First-principles data

Compound; Space group; Case; measured; Functional; E_vac − E_CBM [eV]
SnGeSi; C2/m; (100)-oriented surface, 12.4 Å film, hydrogen-capped; -; PBE; 4.05
chalcopyrite zinc germanium phosphide; I-42d; (110)-oriented surface, 3.9 Å film; ZnGeP2 (I-42d): electron affinity = 3.58 eV; LDA; 4.65
wurtzite AlAs; P63mc; (11-20) surface, 10.0 Å film; AlAs (F-43m): electron affinity = 3.5 eV (300 K); HSE06; 3.69
ferroelectric LiTaO3; R3c; (11-20) surface, 7.7 Å film; -; PBEsol; 3.97
zinc-blende aluminum phosphide; -; (110)-oriented surface, 5.8 Å film; -; r2SCAN; 5.12
ordered Hf₀.₅Ti₀.₅Se₂; Pc; (010)-oriented surface, 6.5 Å film; -; PBEsol; 5.00
ordered GaAs₀.₄Sb₀.₆; Imm2; (100)-oriented surface, 8.4 Å film; -; PBEsol; 3.99
rhombohedral bismuth selenide; -; ultrathin sheet, 2 layers; -; PBE+D3; 5.07
InAl₂BSb₄; R3m; (11-20)-oriented surface, 8.4 Å film; -; r2SCAN; 4.10
silver indium selenide; P4/nmm; (100)-oriented surface, 7.9 Å film; -; PBE+D3(BJ); 4.48
KI; Fm-3m; (001) surface, 7.2 Å film; KI (Fm-3m): electron affinity = 1.1 eV; HSE06@PBE; 1.61
TiGe₂O₆; C2; (001)-oriented surface, 11.6 Å film; -; LAK; 4.56
chalcopyrite BeSnAs₂; -; (110)-oriented surface, 11.9 Å film; -; RPBE; 4.25
In2GaAlN4; P3m1; (11-20) surface, 8.4 Å film; -; r²SCAN+D3(BJ); 4.41
BiSbSe₂Te; P2/m; ultrathin sheet, 2 layers; -; PBE+D3(BJ); 4.73
CuPt-type In₀.₅Al₀.₅P; -; (11-20)-oriented surface, 10.1 Å film; -; LDA; 4.46